At the r²SCAN molecular dynamics level, one impact of a neutral 50 eV Ar atom on Br/Si(100)-(2×1) (two Br per dimer, one on each atom) (vertical incidence, aimed 0.1 Å from the highest Si, line passing 0.77 Å from an Br at z = +2.1 Å and 0.10 Å from an Si at z = 0 (z up from the top), slab 0 K) (remark: not checked against measurements; one trajectory, not a mean) shows a rotational and vibrational kinetic energy of the SiBr ejected from the front (as it comes clear) of 0.68 eV.